CaTcO3 in Pnma | SCAN | magnetic moment per atom 0.0 μB per atom